Simulation summary

According to PBEsol, Ga at the B position (site 2 of 2) in AlB2P3 (space group P6_3mc, No. 186) (1 in 16) has a density of states N(E) averaged over approximately E_F ± 0.4 eV of 0.080 states/eV per atom.
According to r²SCAN+SOC, Ti5RhPd4 (space group P4/mmm) has a density of states N(E) averaged over approximately E_F ± 0.4 eV of 1.145 states/eV per atom.
According to LAK, a neutral Ir vacancy in iridium boride IrB3 (space group P-6m2, No. 187) (72-atom cell) has a density of states N(E) averaged over approximately E_F ± 0.4 eV of 0.352 states/eV per atom.
At the PBEsol level, Sc2Cu3 (space group I4/mmm) shows an atomic volume of 15 Å3/atom.
According to r²SCAN, H substituting for O (next to 2 Mo and 2 Ni) in Ni2Mo3O8 (space group P63mc) (1 in 16) (remark: doubtful: the cells may differ in a second way, such as a distortion that only some of them made, so their differences needn't come from the stated change) has a maximum site-projected spin moment of 1.652 μ_B.
According to PET-OMAD-S (machine-learned potential), Bi3Ir4AsS4 (space group R3, No. 146) has a formation energy from the elements of -0.4 eV/atom.
At the PET-OMat-S (machine-learned potential) level, the (100) facet of barium yttrium bismuth sulfide Ba2Y2Bi2S (space group I4/mmm, No. 139) (10.3 Å film) shows a surface energy σ of 0.4 J/m2.
According to HSE06, intermetallic MnCo3Ga2 (space group Cmmm, No. 65) (remark: doubtful: the cells may be in different spin or electronic states, so their differences needn't come from the stated change) has a density of states N(E) averaged over approximately E_F ± 0.2 eV of 0.407 states/eV per atom and a spin polarisation of the electronic states near the Fermi level of -25.98 %.